DFT results

We ran MACE-MPA-0 (machine-learned potential) on Ga3ScO6 (space group R3, no. 146) and found that its average volume per atom is 10.5 Å3/atom. When N substituting for O in YAlO3 (space group R-3c) (16.7% N) is calculated with TPSS, the total magnetic moment per cell is 1 Bohr magnetons and the maximum local spin moment is 0.497 Bohr magnetons. When the (010) surface of distrontium cuprate (Sr2CuO3) (space group Immm, no. 71) (3.9 Å thick) is calculated with PBEsol, the work function is 3.44 eV. We ran HSE06 on a neutral Cu antisite on the Al site (Cu_Al) in 2H-copper aluminum oxide (32 atoms per supercell) (remark: doubtful) and found that its total magnetic moment per cell is 2 Bohr magnetons. We ran PBE on IrTiO4 (space group P2_1/c, no. 14) and found that its formation energy per atom is -1.72 eV atom⁻¹. When a two-dimensional crystal of ordered Hf0.5Ti0.5SSe (space group Pm, no. 6) (1-layer) is calculated with LDA (remark: doubtful), the mean density of states in a window of roughly ±0.2 eV centred on EF is 0.134 states/eV per atom. When SbPbAsO6(11-20) surface (space group P312, no. 149) (7.8 Å thick) is calculated with PBE, the calculated band gap is 2.45 eV. We ran SevenNet-0 (machine-learned potential) on anti-CdI2-type dititanium oxide and found that its average volume per atom is 12.3 Å3/atom.